Calculated properties

clean (111) surface of palladium, surface Pd atom (bonded to 9 Pd, and to C of the adsorbate; 0.2 Å above the adsorbate-free surface's top heavy atom) beside the adsorbed product of the step AlMe3 → AlMe2* + Me*, θ = 0.95 nm⁻² by r2SCAN ΔSCF on r2SCAN+rVV10 geometries (remark: its lab check passed, but had no case like this; the product may have lower forms) -> BE(Pd 3d5/2) relative to the Fermi edge with single-line experimental calibration 335.89 eV, ΔEB(Pd 3d5/2) relative to the substrate line 0.80 eV, initial-state contribution to the Pd 3d5/2 core-level shift relative to the substrate peak 0.31 eV, Pd 3d5/2 final-state shift vs. the substrate line 0.49 eV